Calculated properties

## GaBPSb in P3m1
LDA results
lowest optical phonon at the zone centre (negative if imaginary): 75.50 cm⁻¹